First-principles data

crystal & space group & case & theory & remark & result \\
\hline
Magnéli phase Ti5O9 & - & As on the O site (As_O) (site 8 of 9), 1 in 18 & r2SCAN & - & D(E) averaged from about 0.4 eV below to about 0.4 eV above E_F 0.379 states/eV per atom; largest atomic spin magnetic moment 0.409 μB \\
Sr10Bi4O3 & I4/mmm, No. 139 & neutral Sr-site vacancy (V_Sr) (site 2 of 4), 34-atom cell & PBEsol & doubtful & D(E) averaged from about 0.4 eV below to about 0.4 eV above E_F 0.332 states/eV per atom \\
ordered ScAs0.25P0.25Sb0.5 & P4/mmm, No. 123 & - & r2SCAN & - & D(E) averaged from about 0.4 eV below to about 0.4 eV above E_F 0.133 states/eV per atom; enthalpy of mixing ΔH_mix from the P4/mmm end members Sc2AsSb and Sc2PSb 1.807 meV per atom \\
Pt3S3Te2Se & Cm & - & HSE06+D3(BJ) & - & D(E) averaged from about 0.4 eV below to about 0.4 eV above E_F 0.142 states/eV per atom; enthalpy of mixing ΔH_mix from the Cm end members PtSSe and PtSTe -14.67 meV per atom \\
Nb6Mo5Al & C2/m, No. 12 & Zr on the Nb site (Zr_Nb) (next to 2 Al, 6 Mo and 6 Nb), 1 in 12 & LDA & - & D(E) averaged from about 0.4 eV below to about 0.4 eV above E_F 0.689 states/eV per atom \\
Ca3MgPd8 & R3m, No. 160 & Ti on the Ca site (Ti_Ca) (next to 3 Ca, 1 Mg and 12 Pd), 1 in 12 & HSE06 & - & D(E) averaged from about 0.4 eV below to about 0.4 eV above E_F 0.402 states/eV per atom; spin polarization near E_F 1.64 %; net spin magnetisation per cell 1.675 μB; largest atomic spin magnetic moment 1.205 μB \\
CaFeCoC2 & I-4m2, No. 119 & Sr on the Ca site (Sr_Ca), 1 in 5 & WC & - & D(E) averaged from about 0.4 eV below to about 0.4 eV above E_F 0.422 states/eV per atom \\
ordered Sn3SbTe0.5Se1.5 & P-1, No. 2 & - & LDA & - & D(E) averaged from about 0.4 eV below to about 0.4 eV above E_F 0.494 states/eV per atom \\
hexagonal Cu3P & - & Sb on the P site (Sb_P), 1 in 6 & HSE06 & - & D(E) averaged from about 0.4 eV below to about 0.4 eV above E_F 0.093 states/eV per atom \\
Y8Ge5Te & I-4, No. 82 & neutral Y-on-Ge antisite (Y_Ge) (site 1 of 2), 28-atom cell & PBEsol & - & D(E) averaged from about 0.4 eV below to about 0.4 eV above E_F 0.799 states/eV per atom \\
SrCoGe2 & R-3m & neutral Sr vacancy, 32-atom cell & r2SCAN+rVV10 & - & D(E) averaged from about 0.4 eV below to about 0.4 eV above E_F 0.481 states/eV per atom; spin polarization near E_F -34.44 %; largest atomic spin magnetic moment 1.175 μB \\
Zr8C3N4 & C2/m, No. 12 & neutral C-site vacancy (V_C) (site 1 of 2), 30-atom cell & r2SCAN & - & D(E) averaged from about 0.4 eV below to about 0.4 eV above E_F 0.293 states/eV per atom \\